First-principles data

EuSrTi2O6 (space group I-42m), at 6 GPa by GGA-PBEsol → change in cell volume -2.964 %
tetragonal SeO3 (space group P-421c), under an applied pressure of 4 GPa by r²SCAN+D3(BJ) → change in cell volume -13.19 %
tetragonal Ni3Pd2PtCo4 (space group P4mm), under an applied pressure of 15 GPa by GGA-PBEsol → change in cell volume -5.547 %
hexagonal MoSe2 (space group P-6m2), under an applied pressure of 1 GPa by HSE06+D3 → change in cell volume -2.657 %
tetragonal C5H12O4 (space group I-4), under an applied pressure of 6 GPa by HSE06+D3 → change in cell volume -14.65 %
trigonal Bi2ThLi2 (space group P-3m1), under an applied pressure of 1 GPa by HSE → change in cell volume -2.361 %
rhombohedral Ni3Fe2Mn2 (space group R3m), under an applied pressure of 10 GPa by GGA-PBEsol → change in cell volume -4.173 %
trigonal CdCuNaS2 (space group P3m1), under an applied pressure of 4.5 GPa by HSE → change in cell volume -7.954 %
MnAgCu2 (space group R-3m), at 15 GPa by r²SCAN → change in cell volume -9.222 %
rhombohedral AgCo (space group R-3m), under an applied pressure of 8 GPa by GGA-PBEsol → change in cell volume -4.486 %
Sn4GeSi3 (space group P3m1), at 3 GPa by r²SCAN → change in cell volume -4.813 %